Calculated properties

With rev-vdW-DF2, we obtain for the reaction Ti(NH3)CpCl3* → TiCpCl3* + NH3* on N/Ti-terminated TiN(100) (remark: this method missed its lab check) an activation barrier relative to the adsorbed reactant of 0.28 eV.

Calculations on the reaction Mg(C5H5)2(g) + H* → MgC5H5* + C5H6(g) (exchange with a surface group; the molecule's C atom bonds to the surface group's H atom, and the rest of the molecule stays on the surface) at a surface Al atom on H-covered AlN(0001) surface (θ(H) = 3/4, in-plane cell area 1.00 nm²) with r²SCAN+rVV10 (remark: other bonds change too; the product isn't quite the equation's) yield a change in the reaction energy on including ZPE, for separated reactants going to separated products of 0.05 eV.

Calculations on the reaction CH3CHF(g) + e⁻ → CHF(g) + CH3⁻(g) (parent molecule: 1-fluoroethyl radical) with r²SCAN-D4//ωB97X-D3(BJ) (remark: not checked against measurements) yield a thermochemical reaction threshold ΔE(0 K) of 4.01 eV.

With optB88-vdW//rev-vdW-DF2, we obtain for C–H bond cleavage in adsorbed cyclopentadienyl to give cyclo[CCHCHCHCH]* + H* on Co/Si-terminated CoSi2(110) (remark: the same calculation in rev-vdW-DF2 missed its lab check) an activation barrier relative to the adsorbed reactant of 1.30 eV.

Calculations on the intermediate in the aqueous cleavage of the Si-Si bond of SiH3-SiH3 (a cluster model of silicon) by HF (3 further explicit waters, etchant at 1 mol/L, associative path; at this point: adduct) with B3LYP-D4/C-PCM yield a silicon–silicon separation along the bond to the leaving group of 2.343 angstrom, an internuclear separation R(Si–F) of the new bond of 1.923 angstrom and a bond angle between the newly attached and departing groups of 93 degrees.

With DFT-PBEsol, we obtain for P21/c-phase HfO2 doped with aluminum (6.25% of cations), with oxygen vacancies on 1.56% of oxygen sites for charge compensation and on another 1.56% without compensation (fully relaxed, single Hf30Al2O62 SQS) (remark: not checked against measurements) a mean static dielectric constant at fixed strain of 18.0, an average ion-clamped dielectric constant ε_∞ of 5.00, a smallest principal static relative permittivity, strain-clamped of 15.1, an intermediate principal value of the clamped static dielectric tensor of 18.4 and a largest eigenvalue of the static dielectric tensor at fixed strain of 20.4.

Calculations on the gas-phase reaction Cu(hfac)2(OH2) → Cu(hfac)2 + H2O (hfac: hexafluoroacetylacetonato) with ωB97M-V//PBE0-D3(BJ) (remark: this method missed its lab check) yield a BDE at 298 K of 37.2 kJ/mol, a reaction Gibbs free energy at 298 K and 1 bar of 4 kJ/mol, a reaction Gibbs free energy at 500 K and 1 bar of -20 kJ/mol and a reaction Gibbs free energy at 700 K and 1 bar of -44 kJ/mol.

Calculations on a free-standing (001) film of 6 cation layers cut from polar orthorhombic (Pca21) Hf0.5Zr0.5O2 (polar axis c, Hf and Zr in alternate planes, 1×2 cell, with 2 × (OH⁻ added on the positive face and H⁺ added on the negative face), doped with 1 Si for Hf per 53 Å² cell, dopants in the outermost cation layer at the polarization's positive face) with PBEsol on r²SCAN+rVV10 geometries (remark: not checked against measurements) yield a Si solution energy E_sol (α-cristobalite as source, monoclinic HfO2 as by-product) of 0.012 eV per Si.

With harmonic transition-state theory on rev-vdW-DF2, we obtain for the reaction Ru(EtCp)2* → Ru(EtCp)* + (EtCp)* on Ru/Si-terminated CsCl-type RuSi(110) (remark: this method missed its lab check on barriers; the saddle is mainly another motion than the bond's breaking) a log10 of the rate constant of the forward reaction in s⁻¹ at 200 °C of -7.7, a log10 of the rate constant of the forward reaction in s⁻¹ at 300 °C of -4.0, a log10 of the rate constant of the forward reaction in s⁻¹ at 400 °C of -1.4, a log10 of the reverse rate constant in s⁻¹ at 300 °C, per site at unit coverages of -11.4 and a log10 of the reactive sticking probability at 300 °C of -13.9.

With transition-state theory with Eckart tunneling on ωB97M-V//ωB97X-D3(BJ), we obtain for the gas-phase reaction MoH2Cp2 + Si(OH)4 → MoH2(OSi(OH)3)Cp + CpH (second reactant: a molecular model of a silanol, in a model with no Si-H; surface modeled: silica) (remark: not checked against measurements; part of the path wasn't followed, so the barrier may be higher) a log10 rate constant (cm3 molecule-1 s-1, 100 °C, high-P limit) of -37.7, a log10 rate constant (cm3 molecule-1 s-1, 200 °C, high-P limit) of -33.1, a log10 rate constant (cm3 molecule-1 s-1, 300 °C, high-P limit) of -30.1 and a log10 rate constant (cm3 molecule-1 s-1, 400 °C, high-P limit) of -27.9.

Calculations on a Ru(0001)/m-Hf0.5Zr0.5O2(001) (P21/c)/Ru(0001) capacitor under short-circuit boundary conditions (8 cation planes thick, ordered alloy, clamped to the polar phase's lattice, twofold axis a along the polar phase's long axis, hcp Ru strained to fit the film, abrupt single-domain model) with RPBE on r²SCAN+rVV10 geometries (remark: the same calculation in HSE06 missed its lab check; the electrode is strained by up to 5.9%) yield a mean electron SBH of the two contacts of 1.12 eV and a valence band offset to the electrode Fermi level, averaged over both interfaces of 2.80 eV.

With r²SCAN+rVV10//rev-vdW-DF2, we obtain for Al(CH3CH(CH2)CH3)2Cp adsorbed on Al-terminated θ-CuAl2(001) (remark: the same calculation in rev-vdW-DF2 missed its lab check on binding energies) a ΔG_ads (harmonic approximation, 200 °C, 10 Pa) of 0.19 eV, a ΔG_ads (harmonic approximation, 300 °C, 10 Pa) of 0.50 eV and a ΔG_ads (harmonic approximation, 400 °C, 10 Pa) of 0.82 eV.

With transition-state theory on rev-vdW-DF2//r²SCAN+rVV10, we obtain for (dimethylamino)trimethylsilane adsorbed on chlorinated m-HfO2(-111) (2.3 terminal Cl/nm², 6.9 bridging Cl/nm²) (10 Pa gas pressure, 1.31 nm² cell) (remark: not checked against measurements; includes the strain of a crowded layer) a log10 of the equilibrium fractional coverage by the intact molecule at 250 °C, ignoring reactions of -9.6.

Calculations on acac* + HCOOH* → Hacac* + HCOO* on Ir(111) (Hacac: acetylacetone (enol), acac: acetylacetonate) with r²SCAN+rVV10//rev-vdW-DF2 (remark: the same calculation in rev-vdW-DF2 missed its lab check) yield an activation energy relative to the separately adsorbed reactants of 0.07 eV.

Calculations on gaseous AuF3 (name: gold trifluoride) with CCSD(T)//ωB97X-D3(BJ) (remark: not checked against measurements) yield a vertical ionisation energy (VIE) of 12.81 eV, an IP_ad of 12.69 eV, an E(neutral) − E(anion) with both at the neutral equilibrium geometry of 4.00 eV, an EA_ad of 4.41 eV and an anion vertical electron detachment energy (VEDE) of 4.92 eV.

With rev-vdW-DF2, we obtain for single Sn atom on free-standing monolayer 1H-TaS2 with one S of the top layer substituted by O (as adsorbed, incident from above) a Bader charge of Sn of 1.14 e, a Hirshfeld moment on Sn of 0.00 μB, a net spin magnetization of 0 μB, a minimum Sn–O distance of 2.19 angstrom, a minimum Sn–S distance of 2.68 angstrom and a minimum Sn–Ta distance of 3.14 angstrom.

Calculations on an O atom (bonded to 3 In and 1 Zn; 3.50 Å from the defect) at an O vacancy (charge 0; the missing O was bonded to 3 In; nearest metals In at 1.7 Å, In at 1.8 Å, In at 2.2 Å, In at 3.2 Å and Ga at 3.6 Å) in amorphous In-Ga-Zn oxide (In:Ga:Zn = 3:1:1) with HSE06 on r²SCAN geometries (remark: such values missed their lab check; a learned potential made the glass) yield a ¹⁷O quadrupole coupling constant (C_Q) of 3.47 MHz.

Calculations on a free-standing α-Ga2O3(0001) thin film (corundum, R-3c, 10 cation layers) (5.0 x 5.0 x 13.4 Å reference cell for hkl, uncovered surfaces) with r²SCAN+rVV10 (remark: not checked against measurements) yield a surface energy γ (mean of both faces) of 1.50 J m-2, an energy relative to the bulk β (C2/m) phase of 200.9 meV per cation, an energy of the crystal that it was cut from relative to the bulk β (C2/m) phase of -1.3 meV per cation and a vacuum-level difference ΔE_vac between the two sides (absolute value) of 0.00 eV.

Calculations on a threefold-coordinated Ge site (two Ge neighbors, one O neighbor) with F added to its dangling bond near the Al2O3/Ge(001) boundary (at a depth of 0.8 Å in Ge, measured from interface 1 between its upper (001) face and Al2O3) with DFT-r2SCAN (remark: one site in one model; shallow levels aren't counted; a lower structure may be missing; the passivant also bonds to other atoms) yield a defect charge stable across the Ge bandgap of 0.00 e.

Calculations on gaseous [InH3]2 (name: indium trihydride dimer) with ωB97X-D3(BJ) yield a d(In–In) of 2.865 angstrom and a minimum In-H distance of 1.702 angstrom.

With harmonic transition-state theory on rev-vdW-DF2, we obtain for the elementary step CCHC(C)CHC* + * → CCHCCHC* + C* on Ru(10-11) (remark: this method missed its lab check on barriers) a log10 of the rate constant of the forward reaction in s⁻¹ at 200 °C of -3.4, a log10 of the rate constant of the forward reaction in s⁻¹ at 300 °C of -0.4, a log10 of the rate constant of the forward reaction in s⁻¹ at 400 °C of 1.7 and a log10 of the reverse rate constant in s⁻¹ at 300 °C, per site at unit coverages of -2.5.

Calculations on the reaction RuO4 → RuO4* (in which the surface's Si-N bond parts) on a-Si3N4 with 4.3 NH2/nm² and 4.3 NH/nm² (10 Pa gas pressure, 1.16 nm² cell) with transition-state theory on optB88-vdW//r²SCAN+rVV10 (remark: r2SCAN+rVV10 missed its lab check on sticking probabilities; an electron probably moves on adsorption; an unconfirmed saddle; its edge-sharing tetrahedra may be unusually reactive; its electronic state is in doubt; one patch of a glass that a learned potential made; the slab has a lower form; with estimated vibrations) yield a log10 of the net rate per site in s⁻¹ at 150 °C, ignoring competing reactions of -3.6, a log10 of the net rate per site in s⁻¹ at 250 °C, ignoring competing reactions of -3.1, a log10 of the net rate per site in s⁻¹ at 350 °C, ignoring competing reactions of -4.2 and a log10 of the net rate per site in s⁻¹ at 450 °C, ignoring competing reactions of -5.3.

Calculations on the etch step (*O)Si(OH)3 + H2O(g) + H2O(g) → *OH + H2O(g) + Si(OH)4(g) (H2O breaking the last Si-O back bond, with a second H2O as the proton's relay; once the site has reacted with 1 H2O) on (0001)-oriented α-quartz (SiO2) with 9.7 × 10¹⁴ geminal surface hydroxyls per cm² (1.44 nm² surface cell) with rev-vdW-DF2//r²SCAN+rVV10 (remark: not checked against measurements) yield a pre-reaction coadsorption energy of the two molecules (negative values indicate binding) of -1.15 eV, a reaction energy from separated reactants to separated products of 1.14 eV, a ΔE_rxn (separated reactants → separated products, best site found) of 0.78 eV and an adsorbed product complex energy with respect to the isolated reactants of -0.99 eV.

With DFT-r2SCAN, we obtain for boron-doped AlN, hexagonal BN-like polymorph with planarity enforced, 16.7% cation-site doping (fully relaxed, single Al40B8N48 SQS) (remark: not checked against measurements) a unit-cell parameter a of 3.120 angstrom and a lattice constant c of 4.542 angstrom.